Simulation summary

## La6FeBi2 (P-62m)
vdW-DF2 results
volume: 35.2 A^3/atom

## rhombohedral BaLa$_2$Ir (#166)
vdW-DF-cx results
volume: 36.7 A^3/atom

## trigonal PtIrNi (#156)
PBEsol+DMFT results
largest screened d-shell local moment in the paramagnetic phase: 0.336 μ_B
max. d-shell μ$_{inst}$: 1.063 μ_B
QP mass enhancement: 1.367

## tetragonal TaAu$_2$Cu (#123)
M06-SX results
calculated energy band gap: 0.00 eV

## tetragonal Fe$_4$Pt$_5$Ni (#123), at p = 3 GPa
DFT-r2SCAN results
volume: 13.6 A^3/atom

## Pb6SSeTe4 (Cm), -3% biaxial strain in the (100) plane
DFT-PBEsol results
E$_{strained}$ − E$_{unstrained}$: 26.24 meV per atom
average in-plane normal stress (+ tensile, − compressive): -4.803 GPa

## Pt2S3Te (P-1), at 2 GPa
SevenNet-l3i5 (machine-learned potential) results
remark: doubtful: it relaxed to a cell whose proportions differ from the given one's by over 8%
volume: 20.9 A^3/atom

## triclinic C$_7$H$_5$Br$_2$NO$_2$ (#2), uniaxial strain ε = -1% along [001]
r2SCAN+D3(BJ) results
calculated energy band gap: 2.90 eV

## orthorhombic Mn$_3$Fe$_2$Co$_2$ (#69), at p = 1.5 GPa
DFT-PBEsol results
density of states within about 0.2 eV of the Fermi energy: 1.600 states/eV per atom
DOS spin polarization near E$_F$: 8.12 %
largest on-site spin moment: 2.230 μ_B

## orthorhombic ordered Mg$_{0.5}$Zn$_{0.5}$O (#33)
DFT-PBEsol results
volume: 11.9 A^3/atom

## trigonal In$_2$Al$_4$As$_3$Sb$_3$ (#156)
DFT-r2SCAN results
calculated energy band gap: 0.19 eV

## cubic ScNi$_4$Li (#216)
SevenNet-l3i5 (machine-learned potential) results
remark: without LO-TO splitting
highest optical phonon frequency at Γ: 352 cm⁻¹